Simulation summary

Formula, System, Theory, Remark, Result
the aqueous cleavage of the Si-O bond of SiF3-OSi(OH)F2 (a cluster model of SiO2) by F⁻, "3 further explicit waters, etchant at 1 mol/L, associative path", ωB97M-V/SMD//B3LYP-D4, "this method missed its lab check; no saddle was found, so a constrained structure stands in for it", "TS1 electronic energy relative to infinitely separated reactants (Si-O bond forming, 2 H transfers) -54.1 kJ/mol"
reaction of HF₂⁻(aq) with the low-k SiOCH model cluster SiF₃-CH₃ that cleaves the Si–C bond, "associative pathway, 6 additional explicit waters, etchant concentration 1 mol/L", ωB97M-V/SMD//B3LYP-D4, "this method missed its lab check; no saddle was found, so a constrained structure stands in for it", "TS1 electronic energy relative to infinitely separated reactants (Si-F bond forming, H transferring) 7.6 kJ/mol"
the aqueous cleavage of the Sn-O bond of Sn(OH)2F-OSn(OH)3 (a cluster model of SnO2) by HF with H3O⁺, "3 further explicit waters, etchant at 1 mol/L, its parts already together, a path on which the metal first binds the new group", ωB97M-V/SMD//B3LYP-D4, "this method missed its lab check; the vibrations don't confirm a saddle; includes the metal's uptake of water; the metal may hold too few waters; forms with a further bridge, which can be much lower, were left out", "TS1 electronic energy relative to infinitely separated reactants (Sn-F bond forming, 2 H transfers) -176.4 kJ/mol"
"aqueous cleavage of the Ge-Si bond of GeH-Si at a corner of a ten-atom cage cut from silicon and capped with H, as on a (111) face, with Si elsewhere (a cluster model of SiGe) by OH⁻", "adduct-free direct pathway, 1 M etchant, 3 added explicit waters", ωB97M-V/SMD//B3LYP-D4, "this method missed its lab check; no saddle was found, so a constrained structure stands in for it", "electronic energy of the first transition state relative to the separated reactants (Ge-O forms, Ge-Si breaks and H transfer) 50.3 kJ/mol"
wet-chemical step in which aqueous OH⁻ breaks the Si-F bond on post-halogen-etch silicon (modeled as the cluster Si(SiH₃)₃-F), "1 further explicit water, etchant at 1 mol/L, associative path", ωB97M-V/SMD//B3LYP-D4, "this method missed its lab check; no saddle was found, so a constrained structure stands in for it; with so few waters the separated reactants lie too high, so the etchant seems too reactive", "TS1 electronic energy relative to infinitely separated reactants (Si-O bond forming, H transferring) -21.0 kJ/mol"
"SiH₂(SiH₃)-Br + H2O (aqueous Si-Br cleavage assisted by HF, cluster model of halogen-etched Si)", "associative pathway, 3 additional explicit waters, etchant concentration 1 mol/L", ωB97M-V/SMD//B3LYP-D4, "this method missed its lab check; no saddle was found, so a constrained structure stands in for it", ΔE_elec of TS1 (Si-O formation) vs. separated reactants -19.8 kJ/mol
Ge-Si oxidation reaction of Ge(GeH₃)₂(OH)-SiH₃ (a molecular model of SiGe) with aqueous peroxyacetic acid, "3 additional explicit water molecules, 1 M etchant, stepwise oxidation", ωB97M-V/SMD//B3LYP-D4, this method missed its lab check; the vibrations don't confirm a saddle, ΔE_elec of TS1 (Si-O formation) vs. separated reactants 6.9 kJ/mol
"GeH(SiH₃)F–SiH₃ + H2O (aqueous Ge–Si cleavage, SiGe cluster model)", associative reaction in pure water with 3 more waters included explicitly, ωB97M-V/SMD//B3LYP-D4, "this method missed its lab check; no saddle was found, so a constrained structure stands in for it", ΔE_elec of TS1 (Ge-O formation) vs. separated reactants -20.3 kJ/mol
the aqueous cleavage of the Si-O bond of SiF3-OSi(OH)3 (a cluster model of SiO2) by OH⁻, "3 further explicit waters, etchant at 1 mol/L, associative path", ωB97M-V/SMD//B3LYP-D4, this method missed its lab check; the vibrations don't confirm a saddle, "TS1 electronic energy relative to infinitely separated reactants (Si-O bond forming, H transferring) -96.9 kJ/mol"
H₃O⁺-assisted hydrolysis of SiF₃–OSiF₃ (a cluster mimicking SiO₂) at the Si–O bond in water, "associative pathway, 3 additional explicit waters, etchant concentration 1 mol/L", ωB97M-V/SMD//B3LYP-D4, "this method missed its lab check; the vibrations don't confirm a saddle; probably too high, as the hydronium must stay beside the bond", "TS1 electronic energy relative to infinitely separated reactants (Si-O bond forming, H transferring) -20.3 kJ/mol"
aqueous cleavage of the Ge-Si bond of Ge(OSiH3)3-SiH3 (a cluster model of SiGe under its native oxide) by F⁻, "associative pathway, 3 additional explicit waters, etchant concentration 1 mol/L", ωB97M-V/SMD//B3LYP-D4, "this method missed its lab check; no saddle was found, so a constrained structure stands in for it", ΔE_elec of TS1 (Ge-F formation) vs. separated reactants -35.6 kJ/mol
NH₃-facilitated splitting of the Si–N linkage of SiF₃-N(SiH₃)₂ (a molecular model of silicon nitride) by water in aqueous media, "associative pathway, 3 additional explicit waters, etchant concentration 1 mol/L", ωB97M-V/SMD//B3LYP-D4, "this method missed its lab check; no saddle was found, so a constrained structure stands in for it", ΔE_elec of TS1 (Si-O formation) vs. separated reactants -25.1 kJ/mol
HCl-induced splitting of Ga(OH)₂(H₂O)-PH₂ (GaP model cluster) at its Ga–P bond under aqueous conditions, "with 3 extra waters treated explicitly, 1 mol L⁻¹ preassembled etchant, metal first coordinates the incoming group", ωB97M-V/SMD//B3LYP-D4, this method missed its lab check; the vibrations don't confirm a saddle; includes the metal's uptake of water; the metal may hold too few waters, ΔE_elec of TS1 (Ga-Cl formation) vs. separated reactants -79.0 kJ/mol
"reaction in water in which H₂O₂, acting with the H₃O⁺ cation, oxidizes the In–As bond of In(OH)₂(H₂O)-AsH₂ (a molecular model of InAs)", "multi-step oxidation pathway, 3 extra explicit waters, 1 mol L⁻¹ pre-associated etchant", ωB97M-V/SMD//B3LYP-D4, "this method missed its lab check; probably too high, as this functional overestimates saddles with a long O-O bond; includes the metal's uptake of water; the metal may hold too few waters", "electronic energy of the first transition state relative to the separated reactants (As-O forms, O-O breaks and 2 H transfers) 14.9 kJ/mol"
wet-etch step in which F⁻(aq) cleaves the Ge-Ge bond of Ge(GeH₃)(SiH₃)(OH)-GeH₃ (cluster model of SiGe), "adduct-free direct pathway, 1 M etchant, 3 added explicit waters", ωB97M-V/SMD//B3LYP-D4, this method missed its lab check; the vibrations don't confirm a saddle, electronic energy of the first transition state relative to the separated reactants (Ge-F forms and Ge-Ge breaks) 48.9 kJ/mol
the aqueous oxidation of the Ge-Si bond of Ge(OSiH3)(SiH3)2-SiH3 (a cluster model of SiGe under its native oxide) by HO2⁻, "3 further explicit waters, etchant at 1 mol/L, multistep oxidation", ωB97M-V/SMD//B3LYP-D4, "this method missed its lab check; no saddle was found, so a constrained structure stands in for it", ΔE_elec of TS1 (Ge-O formation) vs. separated reactants -32.2 kJ/mol